We ran LDA against the same mixture relaxed again on zirconium nickel silicide (Zr₂Ni₂Si₃) (space group Cmcm) (compare: mixture) and found that its energy in LDA above the mixture of its competing phases is 45 meV per atom.